DFT (r2SCAN) run on BeCaO2 (No. 122), +1.5% equibiaxial strain in (001) finished: onset of strong absorption (10 per μm) = 6.158 eV, reflectance at 589 nm = 9.273 %, refractive index at 589 nm = 1.876, extinction coefficient at 589 nm = 0.000, refractive index at 193 nm = 2.569, extinction coefficient at 193 nm = 0.366
GW (G₀W₀@r²SCAN) run on Tl4CdHgSi2Te8 (No. 111) finished: onset of strong absorption (10 per μm) = 2.026 eV, reflectance at 589 nm = 36.08 %, refractive index at 589 nm = 3.902, refractive index at 193 nm = 1.497, extinction coefficient at 193 nm = 2.268